Simulation summary

With transition-state theory on RPBE//r2SCAN+rVV10, we obtain for the reaction SiH3Cl(g) → SiH3* + Cl* (dissociative adsorption) at two neighbouring atoms of a step's edge (bare Si and bare Si) on otherwise H-terminated Si(001)-(2×1) with nonrebonded SB steps (4.73 nm² cell) (remark: r2SCAN+rVV10 missed its lab check on barriers; a spin crossing wasn't calculated) a log10 of the gas-surface reaction rate in s⁻¹ per free site at a reactant gas pressure of 1 Torr and 400 °C of -3.8, a log10 of the gas-surface reaction rate in s⁻¹ per free site at a reactant gas pressure of 1 Torr and 600 °C of -2.5, a log10 of the gas-surface reaction rate in s⁻¹ per free site at a reactant gas pressure of 1 Torr and 800 °C of -1.6 and a log10 of the gas-surface reaction rate in s⁻¹ per free site at a reactant gas pressure of 1 Torr and 1000 °C of -1.0. Calculations on the reaction HfCl4 → HfCl3* + Cl* (dissociative adsorption) on bare α-quartz SiO2(0001), closed by siloxane bridges (1.44 nm² cell) with transition-state theory on rev-vdW-DF2//r2SCAN+rVV10 (remark: r2SCAN+rVV10 missed its lab check on barriers; a lower path may exist; may be largely strain; the saddle may be that of another motion) yield a log10 of the gas-surface reaction rate in s⁻¹ per free site at a reactant gas pressure of 1 Torr and 100 °C of -48.8, a log10 of the gas-surface reaction rate in s⁻¹ per free site at a reactant gas pressure of 1 Torr and 200 °C of -38.3, a log10 of the gas-surface reaction rate in s⁻¹ per free site at a reactant gas pressure of 1 Torr and 300 °C of -31.5, a log10 of the gas-surface reaction rate in s⁻¹ per free site at a reactant gas pressure of 1 Torr and 400 °C of -26.7, a log10[k(100 °C)/s⁻¹], starting from the adsorbed state of -41.0 and a log10[k(200 °C)/s⁻¹], starting from the adsorbed state of -29.8.